First-principles data

Crystal & Symmetry & System & Functional & Remark & Result \\
\hline
Pb5S2I6 & C2/m, No. 12 & 2D slab, thickness of 3 layers & vdW-DF-cx & - & CBM depth below vacuum 4.1 eV \\
MgSc4C2S & P-6m2 & (11-20) surface, 5.0 Å film & DFT (LDA) & doubtful: it includes the strain energy of another functional's geometry & surface formation energy 1.8 J/m² \\
MgPb2I6 & C2/m, No. 12 & 2D slab, thickness of 2 layers & rVV10 & - & CBM depth below vacuum 3.8 eV \\
Mg9La16Y2 & C2/m, No. 12 & near configuration & BEEF-vdW & doubtful: it includes the strain energy of another functional's geometry & pair interaction energy E_int (negative values indicate attraction) -0.008 eV \\
YPd2Si & P6_3/mmc, No. 194 & (10-10) surface plane, 11.0 Å thick & HISS & - & calculated energy band gap 0.0 eV \\
Sr2BiI & - & (11-20) thin film, about 10 Å thick, orientation given in the ordered crystal's axes, with arsenic in place of the outermost bismuth & BLYP & - & calculated minimum direct band gap 1.264 eV \\
half-Heusler TiPtGe & F-43m, No. 216 & Pt-site Be, 1 out of 8 & DFT-HSE06 & doubtful: it includes the strain energy of another functional's geometry & energy of substitution 4.2 eV \\
MgCd2Cl6 & C2/m, No. 12 & 2D slab, 1 ML & r2SCAN+D3(BJ) & - & calculated energy band gap 4.9 eV \\
MoReSe4 & Cm & - & r2SCAN+D3(BJ) & - & average spacing between adjacent layers 6.505 Å \\
Nb3Ru & Immm, No. 71 & (010) surface plane, 9.0 Å thick & r2SCAN+SOC & doubtful: it includes the strain energy of another functional's geometry & surface formation energy 2.4 J/m² \\
CaHSBr & P63mc & (11-20) surface, 10.8 Å film & r2SCAN+SOC & doubtful: it includes the strain energy of another functional's geometry & surface formation energy 0.3 J/m² \\
Rb2GeCl4Br2 & I4/mmm, No. 139 & - & DD-r2SCANH & doubtful & calculated largest energy gap near the Fermi level 4.181 eV \\
Mn2Ga2Se5 & P-3m1, No. 164 & - & DFT-r2SCAN & not the ground state; doubtful & spin polarisation near the Fermi level 70.24 % \\
Cu2ZnSiSe4 & Pmn21 & As substituting for Si, 1 in 4 & DFT-r2SCAN & - & a-axis lattice constant 7.791 Å; lattice constant b 6.804 Å; lattice parameter c 6.484 Å; average distance from the dopant site to its 4 nearest neighbors 2.511 Å; relative change in mean atomic volume 1.679 % \\
Cu3Au-type PtCu3 & - & Cu-site Ta, 1 out of 24 & optB86b-vdW & - & N(E) within ~0.4 eV of EF 0.325 states/eV per atom \\
Li2YO6I & R-3 & (11-20) surface, 5.1 Å film & HISS & doubtful: it includes the strain energy of another functional's geometry & surface formation energy 1.4 J/m² \\